First-principles data

the reaction AlFI2* → AlI2* + F* on Al/Ir-terminated IrAl(110) by harmonic transition-state theory on r²SCAN+rVV10//rev-vdW-DF2 (remark: the same calculation in rev-vdW-DF2 missed its lab check on barriers; further bonds break past the saddle) -> log10 of the forward rate constant in s⁻¹ (200 °C) -5.0, log10 of the forward rate constant in s⁻¹ (300 °C) -1.9, log10 of the forward rate constant in s⁻¹ (400 °C) 0.2, log10 of the backward rate constant in s⁻¹ (300 °C, per site at unit coverages) 11.4, log10 of the reaction probability per collision from the gas (300 °C) 0.0
a free-standing (011) film of 8 cation layers cut from polar orthorhombic (Pca21) HfO2, polar axis c, at -1.5% biaxial strain, bare, faces named by its polarization as cut by r²SCAN+rVV10 (remark: not checked against measurements; the film left that phase as it relaxed, and what it became depends on the search) -> mean bond length of O bound to 3 cations (at the polarization's negative face) 2.13 Å, mean Bader charge of O bound to 3 cations (at the polarization's negative face) -1.31 e
AlAs (space group F4̄3m), Sn on As's site at the antiphase boundary on (110), after in-plane rigid-body translation from the ideal configuration, in the -1 charge state by r2SCAN -> distance from Sn to its nearest atom (on the site nearest the fault plane) 2.59 Å, distance from Sn to its nearest atom (far from the fault) 2.554 Å
pristine C54-TiSi₂(001), reaction [C6H6N]* + Ru(tmm)(CO)3 → [C6H6N]Ru(tmm)(CO)2* + CO (Ru(tmm)(CO)3 = tricarbonyl(trimethylenemethane)ruthenium) at a full inhibitor layer of aniline (bound by aniline → C6H6N* + H*; 4.5 per nm²), in-plane cell area 1.57 nm² by r²SCAN+rVV10 (remark: not checked against measurements; from a constrained structure, not a true saddle; the slab has a lower form) -> transition-state energy (relative to the separated reactants) 5.88 eV, activation barrier (from the adsorbed state) 6.30 eV
Rh (space group Fm-3m), in shear on (111) along [1-10], other stresses relaxed by r2SCAN -> stiffness of the softest long-wavelength acoustic wave (at 12.2% shear strain) 31.3 GPa
ZnMe2 adsorbed on amorphous Al2O3 with 7.2 OH per nm², coverage 0.90 per nm², intact by r²SCAN+rVV10 (remark: not checked against measurements; one small patch, and a learned potential made the glass; the surface is metastable, as it has a lower form) -> adsorption energy (negative if bound) -0.91 eV
gas-phase reaction SnH3(SMe) → SnH3 + SMe by a collision-limit estimate on ωB97M(2)//PBE0-D3(BJ) (remark: not checked against measurements) -> log10 of an upper bound on the high-pressure rate constant in s⁻¹ (200 °C) -13.9, log10 of an upper bound on the high-pressure rate constant in s⁻¹ (300 °C) -8.4, log10 of an upper bound on the high-pressure rate constant in s⁻¹ (400 °C) -4.6
Hf(HN(CH3)2)(N(CH3)2)3(NH) adsorbed on Hf/N-terminated HfN(100) by RPBE//rev-vdW-DF2 (remark: the same calculation in rev-vdW-DF2 missed its lab check; the program warned about an electronic state) -> formation energy (against Hf(s), CH4(g), NH3(g) and H2(g)) 6.35 eV
F⁻ production by DEA to gas-phase ReO₂F with ReO₂ as the neutral fragment by B2GP-PLYP-D3(BJ)//ωB97X-D3(BJ) (remark: not checked against measurements) -> thermochemical threshold energy at 0 K 2.79 eV
amorphous InGaZnO4 (cooled at 270 K/ps), In atom (bonded to 6 O; 3.68 Å from the defect) at an O vacancy holding one H (charge -1; as H on metal; the missing O was bonded to 1 In, 1 Ga and 2 Zn; nearest metals Zn at 1.7 Å, Zn at 1.8 Å, Ga at 1.8 Å, In at 2.6 Å and Zn at 3.3 Å) by HSE06 on r²SCAN geometries (remark: such values missed their lab check, which had only other elements; a learned potential made the glass; it may ionize in a larger cell; metals trap two of the electrons, and in HSE06 such forms are almost never as stable as charge +1) -> quadrupole coupling C_Q of ¹¹⁵In -132 MHz
the aqueous equilibrium [Cu(SO4)(H2O)2]⁻ + SO4²⁻ ⇌ [Cu(SO4)2]³⁻ + 2 H2O, ligand, in any protonation state: sulfate by ωB97M-V/SMD//B3LYP-D4 with 12 explicit outer waters (remark: this method missed its lab check; the method's mean absolute error on like measurements is 1.8 log units) -> log10 of the binding constant at 25 °C -3.0, standard Gibbs energy of reaction at 25 °C 17.3 kJ/mol
Ru(0001) surface with a 1/4 ML p(2×2) oxygen adlayer in hcp hollow sites, surface Ru atom (bonded to O and 9 Ru, and to C of the adsorbate; 1.0 Å below the adsorbate-free surface's top heavy atom) beside intact adsorbed AlMe3, surface concentration Γ = 0.99 nm⁻² by r²SCAN+rVV10 (remark: partly dissociated, with a bond stretched by over 18%; at best metastable, as a reacted form is lower) -> bond length Ru-O 2.15 Å, shortest bond length Ru-Ru 2.55 Å, longest bond length Ru-Ru 2.93 Å, bond length Ru-C (to the adsorbate) 2.22 Å
Cu(dmap)2 adsorbed on Cu(111), dmap: 1-dimethylamino-2-propoxide by rev-vdW-DF2 -> shortest bond from adsorbate Cu to surface Cu 2.59 Å, shortest bond from adsorbate O to surface Cu 2.04 Å, longest C-C bond length within the adsorbate 1.53 Å, Cu-O bond length within the adsorbate 1.90 Å, C-O bond length within the adsorbate 1.43 Å, longest C-N bond length within the adsorbate 1.47 Å
stepped Si(001)-(2×1) (rebonded SB steps, otherwise clean), reaction CH3* + H* → CH4(g) (recombinative desorption) at the two atoms of the upper terrace's last dimer (Si-CH3 and Ge-H), in-plane supercell area 4.73 nm² by r²SCAN+rVV10 (remark: this method missed its lab check on barriers; a structure isn't fully relaxed; the steps were kept buckled, though a level form with spins is lower in some methods) -> activation barrier 2.49 eV, reverse barrier (from the adsorbed products) 1.13 eV
the gas-phase ligand exchange Co(CH2CHCH2)(CO)3 + SiH2Cl2 → CoCl(CO)3 + SiH2ClCH2CHCH2 by r²SCAN-D4//ωB97X-D3(BJ) (remark: not checked against measurements) -> reaction enthalpy at 298 K 81.9 kJ/mol
wurtzite Al0.75Sc0.25N with Be on 2.08% of the cation sites and O on 2.08% of the anion sites, stress-free, one quasi-random Al35Sc12BeN47O cell, single domain by LDA (remark: not checked against measurements) -> elastic constant C11 320 GPa, elastic constant C12 152 GPa, elastic constant C13 134 GPa, elastic constant C33 224 GPa, elastic constant C44 102 GPa
gaseous SiEt(NMe2)⁻, doublet, anion of: (dimethylamido)(ethyl)silicon by ωB97X-D3(BJ) (remark: more diffuse functions might bind the anion more; the ion is at best metastable) -> Si-C distance (center to ligand) 1.953 Å, Si-N distance 1.819 Å, C-Si-N angle 99 degrees
Al2O3 on Al0.25Ga0.75N(0001), Al atom (bonded to 3 O at 1.73 to 1.79 Å; 1.9 Å from the defect's centre; 4.6 Å into the amorphous Al2O3 from the interface at the Ga face (0001) of Al0.25Ga0.75N) at an O vacancy (charge +1; spin moment 1 μB; 4.8 Å into the amorphous Al2O3 from the interface at the Ga face (0001) of Al0.25Ga0.75N) in a stack by r²SCAN ΔSCF on HSE06 geometries (remark: atoms' shifts narrowly missed their lab check; one small model of the interface; the glass has partly ordered; the mean of any spin-split line; atoms move off their sites; the frozen core made Al's shifts 12% off in test molecules) -> core-level Al 2p binding-energy shift (relative to the same atom without the defect) 0.07 eV
YNiAl₃ (space group Pnma), r²SCAN geometry, b < a < c setting by r²SCAN+SOC -> mean Fermi velocity 5.14 ×10⁵ m/s
SiCl4 adsorbed on bare zinc-blende ZnS(110), adsorbed as the whole molecule, 0.82 per square nanometre by r²SCAN+rVV10 (remark: at best metastable, as a reacted form is lower in r2SCAN+rVV10) -> net Bader charge on the adsorbate 0.02 e, vacuum level shift on adsorption -0.42 eV
ring species CH(Si)CHCHCHCH adsorbed on HfSi(210) with Si as the outermost layer (b axis shortest, a axis longest) by rev-vdW-DF2 -> shortest bond from adsorbate Si to surface Si 2.44 Å, shortest bond from adsorbate Si to surface Hf 2.63 Å, shortest bond from adsorbate C to surface Hf 2.64 Å, Si-C bond length within the adsorbate 2.01 Å, longest C-C bond length within the adsorbate 1.47 Å
otherwise Cl-terminated Ge(001)-(2×1), reaction Cl* + H* → HCl(g) (recombinative desorption) at the two atoms of one dimer (Ge-Cl and Ge-H), in-plane supercell area 2.56 nm² by rev-vdW-DF2//r²SCAN+rVV10 (remark: not checked against measurements) -> reaction energy (to the separated products) 1.53 eV, reaction energy (to the adsorbed products, before desorption) 1.10 eV, desorption energy of the gaseous product 0.43 eV
amorphous phase of In-Ga-Zn-O with 5:1:3 cation stoichiometry, O atom (bonded to 4 In; 2.37 Å from the defect) at interstitial H (charge +1; as a hydroxyl; nearest metals Zn at 2.4 Å, In at 2.5 Å, In at 2.8 Å, In at 3.0 Å and In at 3.1 Å) by HSE06 on r²SCAN geometries (remark: such values missed their lab check; a learned potential made the glass) -> quadrupole coupling C_Q of ¹⁷O -2.55 MHz
amorphous Si3N4 with 4.3 NH2 and 4.3 NH per nm², reaction N-H* + MoO2Cl2 → N-MoO2Cl* + HCl at a full inhibitor layer of acetic acid (bound by AcOH + NH2* → C2H3O2* + NH3; 4.3 per nm²), less one molecule per cell,, 1.16 nm² cell by r²SCAN+rVV10 (remark: one patch of a glass that a learned potential made; the slab has a lower form) -> reacting Mo-N distance at the transition state 2.01 Å, reacting N-H distance at the transition state 1.53 Å, reacting Mo-Cl distance at the transition state 3.12 Å, reacting H-Cl distance at the transition state 1.42 Å
Mo (110), bare, bis(ethylcyclopentadienyl)ruthenium adsorbed on a full inhibitor layer of bis(dimethylamino)dimethylsilane (bound by SiMe2(NMe2)2 → SiC6H17N2* + ½ H2; 2.0 per nm²), less one molecule per cell,, in-plane cell area 1.54 nm² by r²SCAN+rVV10 -> shortest distance from the molecule's C to the surface's Mo 2.21 Å, shortest distance from the molecule's Ru to the surface's Mo 2.45 Å, height of the precursor's Ru above the undisturbed layer's top heavy atom -2.6 Å, net Bader charge of the adsorbed molecule -1.70 e
gas-phase reaction RhCp(CO)2 + H2 → RhH(CO)2 + CpH by ωB97M-V//PBE0-D3(BJ) (remark: not checked against measurements; the saddle lies below the separated products; oxidative addition wasn't searched) -> activation enthalpy at 298 K (one step, from separated reactants) 153.9 kJ/mol, Gibbs energy of activation at 298 K and 1 bar (one step, from separated reactants) 187 kJ/mol, Gibbs energy of activation at 500 K and 1 bar (one step, from separated reactants) 211 kJ/mol, Gibbs energy of activation at 700 K and 1 bar (one step, from separated reactants) 236 kJ/mol
zircon-type HfSiO₄, interstitial Mg (Mgᵢ) diffusion, path: the lowest for long-range travel along one line, charge +2 by PBEsol (remark: not checked against measurements) -> migration barrier 0.30 eV, migration volume (positive if pressure raises the barrier) 1.3 Å³, slope of the migration barrier with tensile biaxial strain in the (001) plane -52 meV/%, slope of the migration barrier with tensile strain under uniaxial stress along [100] -24 meV/%
BN (space group F4̄3m), La substitutional on B, charge state q = 0 by PBEsol (partly with r²SCAN force constants) + T-matrix and Boltzmann transport (remark: the same calculation in r2SCAN missed its lab check; from a small supercell, whose images affect the defect strongly) -> threshold defect concentration (lowering the lattice thermal conductivity at 300 K by 10%) 2.2e+18 cm⁻³, threshold defect concentration (lowering the lattice thermal conductivity at 300 K by 50%) 3.5e+19 cm⁻³
a Si dangling bond (backed by three O) with added SH near the interface of SiO2 on the polar faces of 4H-SiC, 4.6 Å into the amorphous SiO2 from interface 1, the Si face, (0001), of 4H-SiC against SiO2 by HSE06 (remark: one site in one model; the site was built around H, so may be tight; a lower structure may be missing; not checked against measurements) -> binding energy (positive if bound) relative to a free SH radical (charge 0 before and after) 3.66 eV, binding energy (positive if bound) relative to a free SH radical (Fermi level at the VBM of 4H-SiC) 1.60 eV, binding energy (positive if bound) relative to a free SH radical (Fermi level at mid-gap of 4H-SiC) 3.16 eV, binding energy (positive if bound) relative to a free SH radical (Fermi level at the CBM of 4H-SiC) 3.63 eV
monoclinic ZrO2 (space group P21/c), Cl on O's site next to a vacancy of O, charge -2, spin 1/2, on the O site with 4 Zr at a mean 2.21 Å and the O site with 3 Zr at a mean 2.09 Å, about C1 symmetry, nucleus: Zr with 5 O at 2.13 to 2.45 Å and 1 Cl at 2.41 Å, 3.19 Å from the atom with the most spin by HSE06 (remark: not checked against measurements) -> quadrupole coupling eQVzz/h of ⁹¹Zr 18.4 MHz, field-gradient asymmetry η 0.46
NH₂NH/Ir(111) with 1.9 acac nm⁻² preadsorbed, 1.61 nm² cell, acac: acetylacetonate by RPBE//rev-vdW-DF2 (remark: the same calculation in rev-vdW-DF2 missed its lab check on clean surfaces) -> formation energy (against NH3(g) and H2(g)) 1.87 eV
the gas-phase dissociative electron attachment e⁻ + HfH(NMe2) → HfH⁻ + NMe2 by ωB97M-V//ωB97X-D3(BJ) (remark: not checked against measurements; the spin-orbit correction may lower a closed shell slightly too much) -> thermochemical threshold energy at 0 K 3.80 eV